First-principles data

crystal, symmetry, system, functional, remark, result
Li15Si4, I-43d, "neutral lithium vacancy (13-fold site), 38-atom simulation cell", PBE, doubtful, electronic DOS in a window of about ±0.4 eV centered on the Fermi energy 0.296 states/eV per atom
ZrScHg6, P-6m2, -, PBEsol, -, electronic DOS in a window of about ±0.4 eV centered on the Fermi energy 0.522 states/eV per atom
Ti2ZrNbSi8, Cm, -, r²SCAN, -, electronic DOS in a window of about ±0.4 eV centered on the Fermi energy 0.319 states/eV per atom
KBi2, Fd-3m, -, vdW-DF-cx, "doubtful: the k-mesh, or the interpolation on it, may be too coarse", electronic DOS in a window of about ±0.4 eV centered on the Fermi energy 0.293 states/eV per atom
MnV, Pm-3m, "substitutional indium impurity at the vanadium site, substitution level 1/16", TPSS, -, electronic DOS in a window of about ±0.4 eV centered on the Fermi energy 0.519 states/eV per atom
TaVSe8, P422, -, PBE, -, electronic DOS in a window of about ±0.4 eV centered on the Fermi energy 0.297 states/eV per atom; spin polarization near the Fermi level 6.32 %; highest spin magnetic moment among all atomic sites 0.430 Bohr magnetons
PdTeSe, P213, -, PBE, -, electronic DOS in a window of about ±0.4 eV centered on the Fermi energy 0.556 states/eV per atom
hexagonal BaVSe3, P63/mmc, -, PW91, -, electronic DOS in a window of about ±0.4 eV centered on the Fermi energy 0.686 states/eV per atom; spin polarization near the Fermi level 60.48 %; highest spin magnetic moment among all atomic sites 1.015 Bohr magnetons
TiCuAl4, I4/mmm, "substitutional lead impurity at the aluminum site, substitution level 1/16", PBE, doubtful, electronic DOS in a window of about ±0.4 eV centered on the Fermi energy 0.663 states/eV per atom
Li2Fe2PAs, P4mm, -, PBEsol, -, electronic DOS in a window of about ±0.4 eV centered on the Fermi energy 0.554 states/eV per atom; G_VRH 47.95 GPa; Young's modulus (Voigt–Reuss–Hill average) 119.1 GPa; C11 170.5 GPa; C12 44.24 GPa; C13 39.73 GPa
Li2PtOsO6, R-3, "neutral platinum vacancy, 40-atom simulation cell", MS2, -, electronic DOS in a window of about ±0.4 eV centered on the Fermi energy 0.322 states/eV per atom
InGaBAs3, P3m1, "substitutional selenium impurity at the arsenic site (next to 3 B and 1 Ga), substitution level 1/12", PBEsol, doubtful, electronic DOS in a window of about ±0.4 eV centered on the Fermi energy 0.160 states/eV per atom
Pb2CSe2, I-4m2, "substitutional arsenic impurity at the carbon site, substitution level 1/5", r²SCAN+rVV10, -, electronic DOS in a window of about ±0.4 eV centered on the Fermi energy 0.203 states/eV per atom
B2 NiAl, -, "substitutional manganese impurity at the aluminum site, substitution level 1/16", PBE, -, electronic DOS in a window of about ±0.4 eV centered on the Fermi energy 0.477 states/eV per atom; spin polarization near the Fermi level -6.85 %; total spin moment per cell 3.933 Bohr magnetons; highest spin magnetic moment among all atomic sites 3.410 Bohr magnetons
Si2GeC, P-4m2, -, LDA (VWN), -, electronic DOS in a window of about ±0.4 eV centered on the Fermi energy 0.195 states/eV per atom
Ge3C2, Cm, "substitutional boron impurity at the carbon site (site 3 of 4), 12.5% B substitution", PBEsol, -, electronic DOS in a window of about ±0.4 eV centered on the Fermi energy 0.173 states/eV per atom
ScZn3, P63/mmc, "substitutional hafnium impurity at the scandium site, 25% Hf substitution", PBEsol, -, electronic DOS in a window of about ±0.4 eV centered on the Fermi energy 0.446 states/eV per atom
ZrTaCN, P3m1, "neutral tantalum vacancy, 36-atom simulation cell", PBE, -, electronic DOS in a window of about ±0.4 eV centered on the Fermi energy 0.276 states/eV per atom
YAuCu4, F-43m, "neutral yttrium vacancy, 24-atom simulation cell", revPBE, -, electronic DOS in a window of about ±0.4 eV centered on the Fermi energy 0.470 states/eV per atom
Cr3Si, Pm-3n, "neutral silicon vacancy, 32-atom simulation cell", PBE, -, electronic DOS in a window of about ±0.4 eV centered on the Fermi energy 0.704 states/eV per atom
ZrTi3N4, Cmmm, "neutral N vacancy (next to 4 Ti and 2 Zr), 32-atom cell", r²SCAN, -, electronic DOS in a window of about ±0.4 eV centered on the Fermi energy 0.410 states/eV per atom
SnGe6Si, P3m1, "substitutional aluminum impurity at the silicon site, substitution level 1/4", r²SCAN, doubtful, electronic DOS in a window of about ±0.4 eV centered on the Fermi energy 0.093 states/eV per atom
TiMo2RuN2, Imm2, -, PBEsol, -, electronic DOS in a window of about ±0.4 eV centered on the Fermi energy 0.571 states/eV per atom
TiPt3SSe7, Pm, "neutral sulfur antisite on the platinum site (next to 2 S and 4 Se), 24-atom simulation cell", PBE, "doubtful: the average over energy may be far from the value at the Fermi level itself, and can even change the other way", electronic DOS in a window of about ±0.4 eV centered on the Fermi energy 0.246 states/eV per atom
TaWS3Se, P3m1, "In substituting for Ta, 1 in 4", LDA, -, electronic DOS in a window of about ±0.4 eV centered on the Fermi energy 0.252 states/eV per atom
ScTaC2, R-3m, -, r²SCAN, -, electronic DOS in a window of about ±0.4 eV centered on the Fermi energy 0.139 states/eV per atom
Cd2SSe, R-3m, "substitutional bromine impurity at the selenium site, 25% Br substitution", PBEsol, doubtful, electronic DOS in a window of about ±0.4 eV centered on the Fermi energy 0.095 states/eV per atom
HfZrN2, P4/nmm, -, PBEsol, -, electronic DOS in a window of about ±0.4 eV centered on the Fermi energy 0.304 states/eV per atom
Ga2AsSb, R3m, "substitutional tin impurity at the antimony site (site 2 of 2), substitution level 1/8", PBEsol, -, electronic DOS in a window of about ±0.4 eV centered on the Fermi energy 0.093 states/eV per atom
rock-salt AlAs, -, "neutral arsenic vacancy, 54-atom simulation cell", LDA, doubtful, electronic DOS in a window of about ±0.4 eV centered on the Fermi energy 0.316 states/eV per atom
Co3PdSi4, R3, "substitutional ruthenium impurity at the cobalt site, substitution level 1/12", PBE, -, electronic DOS in a window of about ±0.4 eV centered on the Fermi energy 0.326 states/eV per atom
Ba3HfPb2O9, P4/mmm, -, r²SCAN, -, electronic DOS in a window of about ±0.4 eV centered on the Fermi energy 0.030 states/eV per atom